When a C atom (in C10H30N5Ta; bonded to 3 H and N; one of 10 alike) of reacted Ta(NMe2)5 (split into C8H24N4Ta (on Hf and O) and C2H6N (on Hf)) on bare monoclinic HfO2(001) (coverage 0.95 per nm²) is calculated with r2SCAN ΔSCF on r2SCAN+rVV10 geometries (remark: its lab check passed, but had no case like this; the surface is metastable, as it has a lower form; includes a rearrangement of the slab; other products may be lower), the C 1s binding energy (referenced to the vacuum level of the adsorbate-free surface, calibrated to one measured line) is 290.59 eV. We ran HSE06 ΔSCF on r2SCAN+rVV10 geometries on a C atom (bonded to 3 H and N; C-N 1.45 Å; one of 3 alike) of intact adsorbed Hf(NEtMe)4 on amorphous SiO₂ with 4.1 F atoms/nm² (surface coverage 0.69 nm⁻²) (remark: its lab check passed, but had no case like this; one small patch, and a learned potential made the glass; the surface is metastable, as it has a lower form) and found that its C 1s binding energy (referenced to the vacuum level of the adsorbate-free surface, calibrated to one measured line) is 291.35 eV. When a C atom (bonded to 3 H and N; one of 8 alike) of intact adsorbed Hf(NMe2)4 on pristine (10-10) facet of β-phase Si₃N₄ (surface coverage 0.76 nm⁻²) is calculated with HSE06 ΔSCF on r2SCAN+rVV10 geometries (remark: its lab check passed, but had no case like this; at best metastable, as a reacted form is lower; a bond of the surface opens), the C 1s binding energy (referenced to the vacuum level of the adsorbate-free surface, calibrated to one measured line) is 292.64 eV.